Simulation summary

Ni2Si(101) [Pnma] on a NiF2(110) [P4_2/mnm] substrate by r²SCAN+rVV10 with HSE06 band edges (remark: this method failed a lab check: a barrier's change between two metals on one substrate) -> n-type SBH 2.46 eV, p-type SBH 3.53 eV
monolayer arsenene on Cu(100) by r²SCAN+rVV10 with HSE06 band edges (remark: this method failed a lab check: a barrier's change between two contacts, against spectra) -> n-type SBH 0.707 eV, p-type SBH 1.40 eV
FeCo(110) [Pm-3m] on a SrTiO3(110) [Pm-3m] substrate by r²SCAN+rVV10 with HSE06 band edges (remark: this method failed a lab check: a barrier's change between two metals on one substrate) -> n-type SBH 0.133 eV, p-type SBH 3.20 eV
Im-3m Ta(110) on Pnma GeSe(100), fit 2 by r²SCAN+rVV10 with HSE06 band edges (remark: this method failed a lab check: a barrier's change between two metals on one substrate) -> n-type SBH 0.0531 eV, p-type SBH 1.28 eV
YB6(111) [Pm-3m] on an YPO4(110) [I4_1/amd] substrate by r²SCAN+rVV10 with HSE06 band edges (remark: this method failed a lab check: a barrier's change between two metals on one substrate) -> n-type SBH 2.41 eV, p-type SBH 5.46 eV
Cr(100) [Im-3m] on an Ag2BaGeS4(001) [I-42m] substrate by r²SCAN+rVV10 with HSE06 band edges (remark: this method failed a lab check: a barrier's change between two metals on one substrate) -> n-type SBH 1.47 eV, p-type SBH 0.159 eV
a-Al0.6Mg0.4O1.3 on a GaN substrate by r²SCAN with hybrid band edges (remark: a learned potential made the glass; this method failed a lab check: barrier for electrons) -> conduction-band offset ΔE_c (Al0.6Mg0.4O1.3 relative to GaN) 1.78 eV
Cd on GaP(100) by r²SCAN with HSE06 band edges (remark: this method failed a lab check: a barrier's change between two contacts on one III–V crystal; this method failed a lab check: a barrier's change between two nitrides or other such compounds on Si or Ge) -> n-type SBH 1.49 eV, p-type SBH 0.745 eV